Computed values

| compound | space group | system | functional | remark | result |
|---|---|---|---|---|---|
| CN* on Ir(100) | - | - | RPBE//rev-vdW-DF2 | the same calculation in rev-vdW-DF2 missed its lab check | formation energy (against CH4(g), NH3(g) and H2(g)) 2.25 eV |
| CH2CH2NH2 adsorbed on the Co/Si termination of CoSi2(110) | - | - | optB88-vdW//rev-vdW-DF2 | the same calculation in rev-vdW-DF2 missed its lab check | formation energy (against CH4(g), NH3(g) and H2(g)) 0.53 eV |
| inward diffusion of N at the Sc-terminated ScSi(010) surface | - | axes c < a < b, the most weakly bound atom of an adsorbed layer of 10.3 N atoms/nm² (6 per cell), with the others left on the surface, from its most stable site on the surface to that up to 2.15 Å deep | BEEF-vdW + harmonic transition-state theory on rescaled rev-vdW-DF2 geometries and vibrations | not checked against measurements | log10 of the rate constant in s⁻¹ (200 °C) -4.2; log10 of the rate constant in s⁻¹ (300 °C) -1.2; log10 of the rate constant in s⁻¹ (400 °C) 0.9 |
| polar orthorhombic HfO2 | Pca21 | tungsten replacing hafnium (W_Hf), charge -3, spin 1/2, about C1 symmetry, nucleus: Hf with 7 O at 2.05 to 2.25 Å, 3.62 Å from the atom with the most spin | HSE06 hybrid DFT | hardly checked against measurements for such a metal; the electron may be partly the host's own; the isotropic part lacks core polarization | principal ¹⁷⁷Hf hyperfine value (smallest in size) 9.75 MHz; principal ¹⁷⁷Hf hyperfine value (middle in size) 9.93 MHz; principal ¹⁷⁷Hf hyperfine value (largest in size) 10.9 MHz |